We ran r²SCAN with semicore states on an O atom (bonded to 1 Ga and 2 Zn at 1.81 to 1.96 Å) in amorphous Ga-Zn-O with Ga:Zn = 2:1 (non-defective cell, melt-quench realization 5) (remark: such values missed their lab check; a learned potential made the glass) and found that its nuclear quadrupole coupling constant C_Q of ¹⁷O is 5.07 MHz. We ran PBEsol ΔSCF on r²SCAN+rVV10 geometries on a C atom (bonded to H, O and 2 C) of intact adsorbed iPrOH on clean (110) surface of GaAs (surface coverage 0.74 nm⁻²) (remark: not checked against measurements) and found that its carbon 1s core-level binding-energy shift relative to carbon bonded to H, O and 2 carbon in gaseous 2-propanol is -0.36 eV.